Calculated properties

Within LDA, a 2D sheet of FeS is found to have a D(E) averaged from about 0.2 eV below to about 0.2 eV above EF of 0.472 states/eV per atom.